Calculated properties

Q: What does DFT-LDA give for hcp Mg in P63/mmc (+0.75% uniaxial strain along [11-20])?
A: The computed band gap is 0.00 eV.
In experiments on unstrained Mg (hex, P63/mmc), the band gap is 0 eV (a metal, no gap).

Task: estimate the DFT-LDA result for ordered MgS0.6Se0.4 in R3m.
Answer: computed band gap 2.66 eV

Q: What does HSE03 give for ScLa2AlO6 in R3?
A: The computed band gap is 5.19 eV.

Q: What does HSE06 hybrid DFT give for ordered Hf0.25Zr0.25Ti0.5O2 in Cmm2?
A: The computed band gap is 3.76 eV.

Q: What does revPBE give for nickelskutterudite (NiAs3) in Im-3?
A: The computed band gap is 0.00 eV.

Q: What does DFT (PBEsol) give for Pr2MnTiO6 in Fm-3m (remark: not the ground state)?
A: The computed band gap is 0.00 eV.

Q: What does r2SCAN meta-GGA give for Pt4GeV in P-6m2 (biaxially strained by +2.4% in the (0001) plane)?
A: The computed band gap is 0.00 eV.

Task: estimate the DFT (PBE) result for NiPt3Si4 in Pm (+3% biaxial strain in (100), no Poisson relaxation).
Answer: computed band gap 0.00 eV

Task: estimate the DFT (PBEsol) result for Ag2InScO4 in P-3m1.
Answer: computed band gap 0.81 eV

Q: What does DFT-LDA give for Ba2YTaF12 in C222 (-2% strain applied along the [010] axis)?
A: The computed band gap is 4.45 eV.

Q: What does WC give for ordered Mg0.5Cd0.5 in P3m1 (biaxially strained by +3% in the (0001) plane)?
A: The computed band gap is 0.00 eV.

Task: estimate the DFT (PBEsol) result for TiZr2O6 in C222.
Answer: computed band gap 4.16 eV